Simulation summary

Calculations on an O atom (bonded to 1 In and 2 Ga; 2.93 Å from the defect) at interstitial H (charge -1; as H on metal; nearest metals Zn at 1.7 Å, Zn at 1.9 Å, In at 2.2 Å, Ga at 2.7 Å and Ga at 3.1 Å) in a-InGaZnO<sub>4</sub> obtained at a quenching rate of 3 K ps⁻¹ with DFT-r2SCAN (remark: not checked against measurements; a learned potential made the glass; usually not the lowest form at this charge; includes a lasting rearrangement of the glass; without the cell's charged background, about 0.2 eV higher per unit of positive charge; with the core hole its sign may differ) yield an initial-state O 1s binding-energy shift (relative to its element's mean in the defect-free film) of 0.43 eV and an initial-state O 1s binding-energy shift (relative to the same atom without the defect) of -0.15 eV.